Simulation summary

Task: estimate the DFT (r2SCAN) result for Zr2Cu4As5 (I4/mmm).
Answer: crystallographic density Dx 7.45 g/cm3, E_hull (compound itself excluded from the hull) 35 meV atom⁻¹, cohesive energy Ec 4.24 eV/atom and electronic DOS g(EF) 0.22 per eV per atom